Computed values

At the r2SCAN, of the electrons alone, at long wavelengths level, Cs₂Hf₂TaF₁₅ [P4/m] shows a refractive index of 1.344 and a birefringence of 0.014.